Simulation summary

formula  space group  theory  computed direct band gap [eV]  computed Eg^SOC [eV]
Cs2TlCrI6  Fm-3m  r2SCAN+U+rVV10  1.44  1.18